Crystal  Space group  Functional  Formation enthalpy [eV per atom]
Zr<sub>6</sub>CN<sub>5</sub>  P-31m  r2SCAN  -1.72